Crystal	Space group	System	Theory	Result
SnGe2SiO8	C2/m	+0.5% biaxial strain in the (001) plane	r2SCAN meta-GGA	a-axis length 8.826 Å; cell length b 5.881 Å; unit-cell edge length c 4.448 Å; mass density 6.044 g/cc; mean nearest-neighbor separation 1.845 Å; minimum first-shell distance around O 1.777 Å
Sc4InAlN6	C2/m	-	DFT (PBE)	m_e* 0.47 m_0
LaPd2Sb2	P4/nmm	-	DFT (PBE)	average volume per atom 23 A^3/atom
SiAl7	P4/mmm	-	DFT (PBE)	DOS within ~0.2 eV of E_F 0.375 states/eV per atom